r2SCAN+rVV10 run on Ba3In2O5Cl2 (I4/mmm) finished: magnetic moment per atom = 0.00 μB per atom
GGA-PBEsol run on Ni2GaS3 (Cc) finished: magnetic moment per atom = 0.00 μB per atom
r²SCAN run on LiTiO2 (Fd-3m) finished: magnetic moment per atom = 0.00 μB per atom
r²SCAN run on Ti3Sn2O10 (Cmm2) finished: magnetic moment per atom = 0.00 μB per atom
r²SCAN run on Mn7PdN2 (P4/mmm) (remark: the magnetic order is undecided) finished: magnetic moment per atom = 1.01 μB per atom
r²SCAN run on SmGa3(BO3)4 (R32) (remark: 4f moments left out) finished: magnetic moment per atom = 0.00 μB per atom
r²SCAN run on Ba5Sb3O (I4/mcm) finished: magnetic moment per atom = 0.00 μB per atom
HSE run on CaMnSnO4 (Pmc21) finished: magnetic moment per atom = 0.00 μB per atom
r²SCAN run on Mg2HgTe3 (Imm2) finished: magnetic moment per atom = 0.00 μB per atom
r²SCAN run on La2CuGa (Amm2) finished: magnetic moment per atom = 0.00 μB per atom
r²SCAN run on BaAuZn2Ge (I4mm) finished: magnetic moment per atom = 0.00 μB per atom
r2SCANh run on Mg4HgS5 (R3m) finished: magnetic moment per atom = 0.00 μB per atom
GGA-PBEsol run on Ti5NbC3 (C2/m) finished: magnetic moment per atom = 0.00 μB per atom
r²SCAN run on B2 calcium oxide finished: magnetic moment per atom = 0.00 μB per atom
HSE run on CdAl4P4Se (R3m) finished: magnetic moment per atom = 0.00 μB per atom
r2SCAN+rVV10 run on BaSrLaBiO6 (P-1) finished: magnetic moment per atom = 0.00 μB per atom